Simulation summary

At the r2SCAN on HSE06 geometries level, B-site Mn (MnB) in c-BN (charge -1, spin 5/2, about Td symmetry, nucleus: B with 4 N at 1.56 to 1.57 Å, 4.42 Å from the atom with the most spin, mean of 12 alike) (remark: in a test radical the isotropic part was over 25% off the all-electron value) shows an isotropic ¹¹B hyperfine coupling a of 0.05 MHz and an axial ¹¹B hyperfine coupling b (A∥ = a + 2b) of 0.26 MHz.